DFT results

Within RPBE//rev-vdW-DF2, the dissociation of SiH3Cl* into SiH2Cl* and H* on the Si-terminated C54 TiSi2(111) surface precovered with 8.8 Br atoms/nm² (1.36 nm² of surface per periodic cell) (remark: the layer has a lower arrangement that the search missed; the barrier may be too high, as the path starts above the reactants' lowest state; the surface itself rearranges; counts from the reactant's rearranged layer; the top may be too high, as its layer is in a higher form than the reactant's; the search may have missed a lower arrangement of the layer; may include a further rebuilding of the surface; the layer is metastable) is found to have an ETS relative to the gas-phase reactant of 2.96 eV.
HCOOH(a) → HCO(a) + OH(a) on Ru(10-15) precovered with 8.9 × 10¹⁴ CO/cm² (1.35 nm² of surface per periodic cell) was studied in RPBE//rev-vdW-DF2 (remark: the barrier may be too high, as the path starts above the reactants' lowest state; the layer rearranges into a higher form than its reference, and a lower one may exist; the search may have missed a lower arrangement of the layer; any barrier to entering the layer is left out), where its ETS relative to the gas-phase reactant equals 1.85 eV.
Within RPBE//rev-vdW-DF2, the reaction Rh(C2H4)2(acac)* → Rh(C2H4)2* + acac* on Rh(111) precovered with 5.7 NH per nm² (1.57 nm² cell, acac: acetylacetonate) (remark: the barrier may be far too high, as the path may not begin at the reactant's lowest pose; any barrier to entering the layer is left out) is found to have an ETS relative to the gas-phase reactant of 3.06 eV.
the reaction Co(CH2CHCH2)(CO)3* → Co(CH2CHCH)(CO)3* + H* on Si-terminated CoSi2(111) precovered with 5.4 CH3 per nm² (1.49 nm² of surface per periodic cell) was studied in r2SCAN+rVV10//rev-vdW-DF2 (remark: the same calculation in rev-vdW-DF2 missed its lab check on clean surfaces' barriers; the surface itself rearranges; any barrier to entering the layer is left out), where its ETS relative to the gas-phase reactant equals -0.47 eV.
Mo(acac)3* ⟶ Mo(acac)2* + acac* over Mo(110) at a precoverage of 3.4 C2H5 nm⁻² (1.75 nm² cell, acac: acetylacetonate) was studied in RPBE//rev-vdW-DF2 (remark: the top lies below the separated reactants or products), where its ETS relative to the gas-phase reactant equals 1.78 eV.
the dissociation of HCN* into CH* and N* on the Si-terminated (112) surface of tetragonal WSi2 precovered with 12.1 N atoms/nm² (1.24 nm² of surface per periodic cell) was studied in optB88-vdW//rev-vdW-DF2 (remark: the same calculation in rev-vdW-DF2 missed its lab check on clean surfaces' barriers; the layer has a lower arrangement that the search missed; the barrier may be too high, as the path starts above the reactants' lowest state; the saddle has no imaginary mode on a rigid slab; the surface itself rearranges; counts from the reactant's rearranged layer; the top may be too high, as its layer is in a higher form than the reactant's; may include a further rebuilding of the surface; a lower path, on which other bonds change too, may exist; the barrier may be too low, as DFT didn't follow the whole path; any barrier to entering the layer is left out), where its ETS relative to the gas-phase reactant equals -0.34 eV.
Within RPBE//rev-vdW-DF2, bond scission in Ta(CH3)3Cl2* giving Ta(CH3)2Cl2* and CH3* on the Al-terminated (110) facet of Al3Ta bearing 17.2 Al adatoms per nm² (1.4 nm² of surface per periodic cell) (remark: DFT didn't follow the whole path) is found to have an ETS relative to the gas-phase reactant of 1.44 eV.
Within r2SCAN+rVV10//rev-vdW-DF2, Si2H6* → 2 SiH3* on Si-terminated NiSi2(111) with 7.8 CO/nm² preadsorbed (1.15 nm² of surface per periodic cell) (remark: the same calculation in rev-vdW-DF2 missed its lab check on clean surfaces' barriers; the layer has a lower arrangement that the search missed; counts from the reactant's rearranged layer; the top may be too high, as its layer is in a higher form than the reactant's; the layer is metastable) is found to have an ETS relative to the gas-phase reactant of 0.93 eV and an ETS(covered) − ETS(clean), both relative to the gas phase of 0.42 eV.
Within r2SCAN+rVV10//rev-vdW-DF2, HCOOH(a) → HCO(a) + OH(a) on Ir(211) precovered with 1.8 × 10¹⁴ CH2CHCH2/cm² (1.09 nm² of surface per periodic cell) (remark: the same calculation in rev-vdW-DF2 missed its lab check on clean surfaces' barriers; any barrier to entering the layer is left out) is found to have an ETS relative to the gas-phase reactant of -0.80 eV.
ScCl3(ad) → ScCl2(ad) + Cl(ad) on Al/Sc-terminated Al3Sc(111) precovered with CH3 at 8.6 × 10¹⁴ cm⁻² (1.16 nm² of surface per periodic cell) was studied in RPBE//rev-vdW-DF2 (remark: any barrier to entering the layer is left out; only an estimate, as no saddle converged), where its ETS relative to the gas-phase reactant equals 1.67 eV.
the reaction RuF5* → RuF4* + F* on Ru/Si-terminated CsCl-type RuSi(110) precovered with 3.1 N(CH3)2 per nm² (0.97 nm² cell) was studied in rev-vdW-DF2 (remark: this method missed its lab check on clean surfaces' barriers; the saddle has no imaginary mode on a rigid slab), where its ETS relative to the gas-phase reactant equals -4.31 eV.
HCl* → Cl* + H*, RhAl(110), Al/Rh-terminated, 8.9 O·nm⁻² pre-adsorbed (1.01 nm² of surface per periodic cell) was studied in optB88-vdW//rev-vdW-DF2 (remark: the same calculation in rev-vdW-DF2 missed its lab check on clean surfaces' barriers; the saddle has no imaginary mode on a rigid slab; the surface itself rearranges; may include a further rebuilding of the surface; any barrier to entering the layer is left out), where its ETS relative to the gas-phase reactant equals -0.40 eV.
Within optB88-vdW//rev-vdW-DF2, the reaction AlCpI2* → AlI2* + (Cp)* on Al-terminated NiAl(100) (remark: the same calculation in rev-vdW-DF2 missed its lab check) is found to have an ETS relative to the gas-phase reactant of -3.50 eV.
Within rev-vdW-DF2, the decomposition of *SiBr3CH3 to *SiBr3 and *CH3 over ScSi(010) terminated by both Sc and Si (lattice constants c < a < b) (remark: this method missed its lab check; it probably has a faster way to split; only an estimate, as no saddle converged; a reactant or product has no intact minimum) is found to have an ETS relative to the gas-phase reactant of -1.48 eV.
Within r2SCAN+rVV10//rev-vdW-DF2, HI(ad) → H(ad) + I(ad) on the Si-terminated tetragonal MoSi2(112) slab pre-dosed with 6.5 I per nm² (1.24 nm² of surface per periodic cell) (remark: the same calculation in rev-vdW-DF2 missed its lab check on clean surfaces' barriers; the layer has a lower arrangement that the search missed; the surface itself rearranges) is found to have an ETS relative to the gas-phase reactant of 0.11 eV and an ETS(covered) − ETS(clean), both relative to the gas phase of 0.38 eV.
the reaction Ru(acac)2(CO)2* → Ru(CH3C(O)CHC(CH2)O)(acac)(CO)2* + H* on Al/Ru-terminated RuAl(110) (acac: acetylacetonate) was studied in RPBE//rev-vdW-DF2, where its ETS relative to the gas-phase reactant equals 0.31 eV.
the reaction SiH3N(CH3)2* → SiH2N(CH3)2* + H* on Co/Si-terminated CoSi(100) precovered with 1.9 (Cp) per nm² (1.56 nm² cell) was studied in r2SCAN+rVV10//rev-vdW-DF2 (remark: the same calculation in rev-vdW-DF2 missed its lab check on clean surfaces' barriers; the slab's lower magnetic state isn't used), where its ETS relative to the gas-phase reactant equals -2.10 eV.
Within rev-vdW-DF2, Si2Cl6(ads) → 2 SiCl3(ads) on NbSi2(10-12) (Si-terminated) with a preadsorbed Br coverage of 5.2 nm⁻² (1.53 nm² of surface per periodic cell) (remark: this method missed its lab check on clean surfaces' barriers; the barrier may be too low, as DFT didn't follow the whole path) is found to have an ETS relative to the gas-phase reactant of 0.97 eV.